{"formula": "ordered In0.5GaAl0.5O3", "sg": "#8", "xc": "PBE", "remark": "doubtful", "hole mass (harmonic mean over directions) [m_e]": 4.308}
{"formula": "Sr2CaZr3O9", "sg": "P4/mmm", "case": "at 4.5 GPa", "xc": "PBEsol", "remark": "doubtful", "hole mass (harmonic mean over directions) [m_e]": 1.230}
{"formula": "ordered PbZr0.6Ti0.4O3", "sg": "#160", "case": "biaxially strained by -2.4% in the (0001) plane", "xc": "PBE", "hole mass (harmonic mean over directions) [m_e]": 0.756, "energy relative to the unstrained cell [meV/atom]": 14.24, "mean in-plane stress, positive in tension [GPa]": -6.603}
{"formula": "Li2O6SbTa", "sg": "#148", "xc": "PBEsol", "hole mass (harmonic mean over directions) [m_e]": 2.132, "shear modulus (Hill average) [GPa]": 104.5, "Young's modulus (Hill average) [GPa]": 256.2, "elastic constant C11 [GPa]": 279.7, "elastic constant C12 [GPa]": 60.27}
{"formula": "AlGa2Sb3", "sg": "#156", "xc": "r2SCAN", "hole mass (harmonic mean over directions) [m_e]": 0.101}
{"formula": "LiNa5S6", "sg": "#38", "case": "biaxially strained by +0.8% in the (010) plane", "xc": "PBE", "hole mass (harmonic mean over directions) [m_e]": 0.951}
{"formula": "SnGeBi4Se8", "sg": "C2/m", "xc": "GLLB-SC", "hole mass (harmonic mean over directions) [m_e]": 0.216}
{"formula": "ordered Sn0.25Si0.75O2", "sg": "#10", "case": "biaxially strained by -0.8% in the (001) plane", "xc": "PBE", "hole mass (harmonic mean over directions) [m_e]": 1.418}
{"formula": "As2MgSi", "sg": "#33", "xc": "PBE+D3(BJ)", "hole mass (harmonic mean over directions) [m_e]": 0.295}
{"formula": "GaO8P2Sc", "sg": "#81", "case": "biaxially strained by -2% in the (001) plane", "xc": "PBEsol", "remark": "doubtful", "hole mass (harmonic mean over directions) [m_e]": 5.785}
{"formula": "chalcopyrite-type LiN2P", "xc": "r2SCAN", "hole mass (harmonic mean over directions) [m_e]": 1.240}
{"formula": "Na2O3Te", "sg": "#28", "case": "uniaxial strain ∥ [100]: -0.75%", "xc": "PBEsol", "hole mass (harmonic mean over directions) [m_e]": 1.821, "energy relative to the unstrained cell [meV/atom]": 0.236, "uniaxial stress, positive in tension [GPa]": -0.670}